Pt_3 on fully CH$_3$-terminated Si(111) (one CH$_3$ on each top Si atom), lowest-energy structure found, unreacted with the surface by rev-vdW-DF2 (remark: the same calculation in r2SCAN+rVV10 missed its lab check; may include a change of the surface itself; includes a reaction with the surface; rests on an intact structure that is metastable against reacting with the surface) -> binding energy per atom relative to isolated adatoms (positive = bound) -0.78 eV, detachment energy of one atom to an isolated adatom 0.96 eV
gaseous Co(O)H2, name: dihydridooxocobalt by ωB97M-V//ωB97X-D3(BJ) (remark: not checked against measurements; a species has a lower, rearranged form; the neutral has a lower form) -> vertical IE 9.80 eV
a-InGaZnO$_4$ (low density, 5.24 g/cc), O atom (bonded to 1 In, 1 Ga and 1 Zn at 1.81 to 2.20 Å), pristine structure from quench run 1 by HSE06 on r²SCAN geometries (remark: such values missed their lab check; a learned potential made the glass) -> ¹⁷O C_Q 3.52 MHz
Al$_3$Sc (scandium trialuminide) (Pm$\bar{3}$m, cubic), Na$_{Al}$, chemical potentials bounded by the elemental phases or spontaneous vacancy formation, competing compounds not considered by r²SCAN (remark: not checked against measurements) -> defect formation energy of dissolved Na, Al-rich chemical potentials, bulk Na reference 1.74 eV, defect formation energy of dissolved Na, Sc-rich chemical potentials, bulk Na reference 1.08 eV